Computed values

Formula & Case & Method & Remark & Result \\
\hline
gas-phase reaction Ca(mmp)2 → Ca(mmp) + mmp & mmp: 1-methoxy-2-methyl-2-propoxo & ωB97M(2)//PBE0-D3(BJ) & not checked against measurements & ΔH_diss(298 K) of the bond 457.1 kJ/mol \\
gas-phase reaction Ti(NEt2)(OMe)3 → Ti(NEt2)(OMe)2 + OMe & - & ωB97M(2)//PBE0-D3(BJ) & not checked against measurements & ΔH_diss(298 K) of the bond 402.9 kJ/mol \\
gas-phase reaction AlMe2(Me-amd) → AlMe(Me-amd) + Me & Me-amd: N,N'-dimethylacetamidinato & PBE0-D3(BJ) & not checked against measurements & ΔH_diss(298 K) of the bond 343.0 kJ/mol; reaction entropy at a temperature of 298 K and a pressure of 1 bar 160 J/(mol K) \\
gas-phase reaction TeCl(OH) → TeCl + OH & - & CCSD(T)//PBE0-D3(BJ) & not checked against measurements; spin-orbit coupling is treated only roughly & ΔH_diss(298 K) of the bond 264.1 kJ/mol \\
gas-phase reaction CaEt2 → CaEt + Et & - & PBE0-D3(BJ) & not checked against measurements & ΔH_diss(298 K) of the bond 167.7 kJ/mol; reaction entropy at a temperature of 298 K and a pressure of 1 bar 159 J/(mol K) \\
the gas-phase reaction GeH(NMe2)3 → Ge(NMe2)3 + H & - & r2SCAN-D4//PBE0-D3(BJ) & - & ΔH_diss(298 K) of the bond 308.3 kJ/mol \\
the gas-phase reaction Co(CO)2(NO)(NH3) → Co(CO)(NO)(NH3) + CO & - & ωB97M(2)//PBE0-D3(BJ) & this method missed its lab check; the functionals disagree widely & ΔH_diss(298 K) of the bond 182.7 kJ/mol \\
gas-phase reaction GeH2(NCMe) → GeH2 + MeCN & NCMe: acetonitrile & ωB97M-V//PBE0-D3(BJ) & not checked against measurements & ΔH_diss(298 K) of the bond 60.9 kJ/mol; reaction Gibbs energy, Δ_rG, at T = 298 K and p = 1 bar 27 kJ/mol; reaction Gibbs energy, Δ_rG, at T = 500 K and p = 1 bar 2 kJ/mol; reaction Gibbs energy, Δ_rG, at T = 700 K and p = 1 bar -22 kJ/mol \\